Simulation summary

In2AlAs3 in I4/mmm was studied in LDA, where its electronic DOS in a window of about ±0.2 eV centered on the Fermi energy equals 0.516 states/eV per atom.
AgY<sub>2</sub>Mg in #99 was studied in PBEsol, where its ΔE<sub>f</sub> equals -0.14 eV per atom.